Simulation summary

NNbTa [P31m], point defect O_i^{×}, 27-atom simulation cell by r2SCAN → maximum host-atom displacement 0.089 Å
HT-lithium cobalt oxide, point defect F_i^{×}, 28-atom simulation cell by r2SCAN → maximum host-atom displacement 0.490 Å
Fe3Mn [P4/mmm], point defect H_i^{×}, 32-atom supercell at +1% (001) epitaxial strain by PBEsol (remark: doubtful) → maximum host-atom displacement 0.055 Å
GeSi2 [I-4m2], point defect Si_i^{×}, 30-atom simulation cell by PBE → maximum host-atom displacement 0.109 Å